Computed values

HfTa5Mo4 intermetallic (P4/mmm, no. 123) was studied in r²SCAN, where its mean Bader basin volume (Hf) equals 16.7 Å³, its mean Bader basin volume (Ta) equals 16.9 Å³ and its mean Bader basin volume (Mo) equals 17.9 Å³.
Within r²SCAN, Hf7Sb2As2 (Imm2, no. 44) is found to have a mean Bader basin volume (Hf) of 17.9 Å³, a mean Bader basin volume (Sb) of 28.9 Å³ and a mean Bader basin volume (As) of 23.4 Å³.
NbWMo intermetallic (Fmm2, no. 42) was studied in r²SCAN, where its mean Bader basin volume (Nb) equals 15.2 Å³, its mean Bader basin volume (W) equals 17.6 Å³ and its mean Bader basin volume (Mo) equals 16.5 Å³.
ordered W0.5Mo0.5CoP2 (P-6m2, no. 187) was studied in r²SCAN, where its mean Bader basin volume (W) equals 14.0 Å³, its mean Bader basin volume (Mo) equals 13.7 Å³, its mean Bader basin volume (Co) equals 9.5 Å³ and its mean Bader basin volume (P) equals 14.4 Å³.
Sr2ZnBi2 intermetallic (Pbcm, no. 57) was studied in r²SCAN+rVV10, where its mean Bader basin volume (Sr) equals 21.6 Å³, its mean Bader basin volume (Zn) equals 21.6 Å³ and its mean Bader basin volume (Bi) equals 51.1 Å³.
Y2Ru3 intermetallic (Cmce, no. 64) was studied in r²SCAN, where its mean Bader basin volume (Y) equals 15.6 Å³ and its mean Bader basin volume (Ru) equals 22.9 Å³.
Within r²SCAN, γ-NaAlO2 is found to have a mean Bader basin volume (Na) of 8.7 Å³, a mean Bader basin volume (Al) of 3.5 Å³ and a mean Bader basin volume (O) of 18.7 Å³.
Ti2NbSi2 (titanium niobium silicide) (P4/mbm, no. 127) was studied in r²SCAN, where its mean Bader basin volume (Ti) equals 10.5 Å³, its mean Bader basin volume (Nb) equals 17.9 Å³ and its mean Bader basin volume (Si) equals 18.9 Å³.
CsTlWBr6 (cesium thallium tungsten bromide) (P-31c, no. 163) was studied in r²SCAN+U+rVV10, where its mean Bader basin volume (Cs) equals 39.3 Å³, its mean Bader basin volume (Tl) equals 34.8 Å³, its mean Bader basin volume (W) equals 14.5 Å³ and its mean Bader basin volume (Br) equals 40.0 Å³.
Be2CoCl6 (beryllium cobalt chloride) (C2/c, no. 15) was studied in r²SCAN+U, where its mean Bader basin volume (Be) equals 1.8 Å³, its mean Bader basin volume (Co) equals 12.8 Å³ and its mean Bader basin volume (Cl) equals 31.4 Å³.
K2NaScI6 (potassium sodium scandium iodide) (R3, no. 146) was studied in r²SCAN+rVV10, where its mean Bader basin volume (K) equals 24.2 Å³, its mean Bader basin volume (Na) equals 9.9 Å³, its mean Bader basin volume (Sc) equals 11.4 Å³ and its mean Bader basin volume (I) equals 54.2 Å³.
Within r²SCAN, KB3N2H12 (Cmcm, no. 63) is found to have a mean Bader basin volume (K) of 21.4 Å³, a mean Bader basin volume (B) of 2.9 Å³, a mean Bader basin volume (N) of 13.9 Å³ and a mean Bader basin volume (H) of 9.0 Å³.
Within r²SCAN+rVV10, USn4Se7 (uranium tin selenide) (Cm, no. 8) is found to have a mean Bader basin volume (U) of 20.5 Å³, a mean Bader basin volume (Sn) of 23.9 Å³ and a mean Bader basin volume (Se) of 32.5 Å³.
LaNiAl6 intermetallic (P4/mmm, no. 123) was studied in r²SCAN, where its mean Bader basin volume (La) equals 23.1 Å³, its mean Bader basin volume (Ni) equals 28.3 Å³ and its mean Bader basin volume (Al) equals 15.7 Å³.
Rb2CuAuBr2Cl4 (I4/mmm, no. 139) was studied in r²SCAN+rVV10, where its mean Bader basin volume (Rb) equals 28.4 Å³, its mean Bader basin volume (Cu) equals 11.9 Å³, its mean Bader basin volume (Au) equals 18.8 Å³, its mean Bader basin volume (Br) equals 34.3 Å³ and its mean Bader basin volume (Cl) equals 28.5 Å³.
Within r²SCAN, Sc3Cu intermetallic (Pnma, no. 62) is found to have a mean Bader basin volume (Sc) of 15.2 Å³ and a mean Bader basin volume (Cu) of 33.5 Å³.
Na2Cm2Ti3O10 (I4/mmm, no. 139) was studied in r²SCAN, where its mean Bader basin volume (Na) equals 9.2 Å³, its mean Bader basin volume (Cm) equals 16.5 Å³, its mean Bader basin volume (Ti) equals 6.7 Å³ and its mean Bader basin volume (O) equals 13.5 Å³.
MnRhPt2 (Cmmm) was studied in r²SCAN, where its mean Bader basin volume (Mn) equals 10.0 Å³, its mean Bader basin volume (Rh) equals 14.1 Å³ and its mean Bader basin volume (Pt) equals 17.1 Å³.
YMg4Pt5 intermetallic (P4/mmm, no. 123) was studied in r²SCAN, where its mean Bader basin volume (Y) equals 13.3 Å³, its mean Bader basin volume (Mg) equals 5.3 Å³ and its mean Bader basin volume (Pt) equals 26.6 Å³.
CaSn2O5 (calcium tin oxide) (P-1, no. 2) was studied in r²SCAN, where its mean Bader basin volume (Ca) equals 11.7 Å³, its mean Bader basin volume (Sn) equals 10.5 Å³ and its mean Bader basin volume (O) equals 14.4 Å³.
Within r²SCAN+rVV10, C7H5KO5S (P-1, no. 2) is found to have a mean Bader basin volume (K) of 19.8 Å³, a mean Bader basin volume (H) of 5.0 Å³, a mean Bader basin volume (C) of 9.8 Å³, a mean Bader basin volume (O) of 17.7 Å³ and a mean Bader basin volume (S) of 5.1 Å³.
Within r²SCAN+U, Bi2MgCoO6 (bismuth magnesium cobalt oxide) (P21/c, no. 14) is found to have a mean Bader basin volume (Bi) of 15.7 Å³, a mean Bader basin volume (Mg) of 4.5 Å³, a mean Bader basin volume (Co) of 7.0 Å³ and a mean Bader basin volume (O) of 11.8 Å³.
TiFePd14 intermetallic (P4/mmm, no. 123) was studied in r²SCAN, where its mean Bader basin volume (Ti) equals 9.3 Å³, its mean Bader basin volume (Fe) equals 10.6 Å³ and its mean Bader basin volume (Pd) equals 15.5 Å³.
C4H7Al3FN2O12P3 (P-1, no. 2) was studied in r²SCAN+rVV10, where its mean Bader basin volume (F) equals 13.9 Å³.